Computed values

Hf2CSi [Pmc21] by r²SCAN → density of states within about 0.4 eV of the Fermi energy 0.244 states/eV per atom
Si$_3$C [P$\bar{4}$m2] by LDA → density of states within about 0.4 eV of the Fermi energy 0.117 states/eV per atom
WIr$_3$O$_8$ [Cmmm], neutral interstitial H, 24-atom cell by WC → density of states within about 0.4 eV of the Fermi energy 0.399 states/eV per atom
δ-titanium hydride, Fe atom occupying a Ti lattice site, 1 in 8 by PBEsol → density of states within about 0.4 eV of the Fermi energy 0.420 states/eV per atom, spin polarization P close to the Fermi level -13.12 %, total magnetization of the cell 0.634 Bohr magnetons, maximum spin magnetic moment on a single atom 0.697 Bohr magnetons
MoSiC2 [P3m1], N substituting for C (site 4 of 6), 1 in 24 by r²SCAN → density of states within about 0.4 eV of the Fermi energy 0.460 states/eV per atom
NbMoS2Se2 [P-6m2], neutral S-on-Se antisite, 24-atom cell by rev-vdW-DF2 → density of states within about 0.4 eV of the Fermi energy 0.475 states/eV per atom
TaNb3N4 [P-6m2] by MS2 → density of states within about 0.4 eV of the Fermi energy 0.179 states/eV per atom
Ti$_3$W$_3$Al$_2$C$_4$ [P$\bar{3}$m1], Nb atom occupying a Ti lattice site (3-fold site), 1 in 12 by r²SCAN → density of states within about 0.4 eV of the Fermi energy 0.338 states/eV per atom
TiMo$_3$S$_4$Te$_4$ [P3m1], neutral vacancy on the Mo sublattice (next to 3 S and 3 Te), 36-atom cell by PBE → density of states within about 0.4 eV of the Fermi energy 0.541 states/eV per atom
MoReS$_2$Te$_2$ [Imm2], Bi atom occupying a Re lattice site, 1 in 4 by LDA → density of states within about 0.4 eV of the Fermi energy 0.453 states/eV per atom
GeSi$_3$C$_3$Sn [P3m1], Sb atom occupying a Ge lattice site, 1 in 4 by r²SCAN → density of states within about 0.4 eV of the Fermi energy 0.165 states/eV per atom
TaW2MoS8 [Pmm2], Nb substituting for W (site 1 of 2), 12.5% Nb by PBE+D3(BJ) → density of states within about 0.4 eV of the Fermi energy 0.279 states/eV per atom
La$_4$Pb$_3$ [I$\bar{4}$3d], Ag atom occupying a Pb lattice site, 1 in 12 by PBEsol → density of states within about 0.4 eV of the Fermi energy 0.813 states/eV per atom
HfZr2Ti2N5 [Cm], neutral Ti-on-Zr antisite (site 2 of 2), 30-atom cell by SCAN → density of states within about 0.4 eV of the Fermi energy 0.378 states/eV per atom
Si8Ge3C3Sn2 [P3m1] by PBE → density of states within about 0.4 eV of the Fermi energy 0.203 states/eV per atom
Li$_2$HfVO$_4$ [P4/mmm], Ag atom occupying a Li lattice site, 25% Ag by r²SCAN → density of states within about 0.4 eV of the Fermi energy 0.160 states/eV per atom, spin polarization P close to the Fermi level 62.88 %, total magnetization of the cell 4.932 Bohr magnetons, maximum spin magnetic moment on a single atom 2.229 Bohr magnetons
WVN2 [P63/mmc] by PBEsol → density of states within about 0.4 eV of the Fermi energy 0.297 states/eV per atom
CoPt$_2$NiSi$_2$ [R3m], Zn atom occupying a Si lattice site (next to 1 Co, 3 Ni and 3 Pt), 25% Zn by LDA → density of states within about 0.4 eV of the Fermi energy 0.733 states/eV per atom, spin polarization P close to the Fermi level -8.29 %, total magnetization of the cell 0.301 Bohr magnetons, maximum spin magnetic moment on a single atom 0.243 Bohr magnetons
Ti$_2$Nb$_2$CN$_3$ [I4/mmm] by PBEsol → density of states within about 0.4 eV of the Fermi energy 0.404 states/eV per atom
FeMn [Pm$\bar{3}$m], Ni atom occupying a Mn lattice site, 25% Ni by LDA → density of states within about 0.4 eV of the Fermi energy 1.772 states/eV per atom, spin polarization P close to the Fermi level 25.47 %, total magnetization of the cell 10.94 Bohr magnetons, maximum spin magnetic moment on a single atom 1.612 Bohr magnetons
Ti2AlC MAX phase [P63/mmc], neutral Al-on-C antisite, 32-atom cell by AM05 → density of states within about 0.4 eV of the Fermi energy 0.494 states/eV per atom
rutile iridium oxide, Rh atom occupying an Ir lattice site, 1 in 8 by PW91 → density of states within about 0.4 eV of the Fermi energy 0.476 states/eV per atom
TaSe2 [P63/mmc], As substituting for Se, 1 in 16 by PBE+D3(BJ) → density of states within about 0.4 eV of the Fermi energy 0.664 states/eV per atom
LaB5C [P4mm], neutral C vacancy, 56-atom cell by r²SCAN → density of states within about 0.4 eV of the Fermi energy 0.179 states/eV per atom
C15 HfMo$_2$ by revPBE → density of states within about 0.4 eV of the Fermi energy 0.566 states/eV per atom
6R-CaSi2 [R-3m] by WC → density of states within about 0.4 eV of the Fermi energy 0.196 states/eV per atom
TiCo$_4$Al [F$\bar{4}$3m], Pb atom occupying an Al lattice site, 1 in 4 by PBEsol → density of states within about 0.4 eV of the Fermi energy 1.292 states/eV per atom, spin polarization P close to the Fermi level -23.03 %, maximum spin magnetic moment on a single atom 0.502 Bohr magnetons
Mn (manganese) [Fm$\bar{3}$m], neutral interstitial C, 27-atom cell by PBE (remark: doubtful) → density of states within about 0.4 eV of the Fermi energy 1.389 states/eV per atom
TaWN2 [Imm2], neutral N vacancy, 32-atom cell by LDA → density of states within about 0.4 eV of the Fermi energy 0.315 states/eV per atom
Cu$_6$SeS$_5$ [P3m1], neutral vacancy on the Cu sublattice (site 1 of 6), 36-atom cell by LDA → density of states within about 0.4 eV of the Fermi energy 0.362 states/eV per atom
CaPd$_2$Ge$_2$ [I4/mmm], Hf atom occupying a Ca lattice site, 1 in 5 by WC → density of states within about 0.4 eV of the Fermi energy 0.520 states/eV per atom
SnSi7 [P3m1], In substituting for Si (site 1 of 7), 1 in 28 by r²SCAN → density of states within about 0.4 eV of the Fermi energy 0.108 states/eV per atom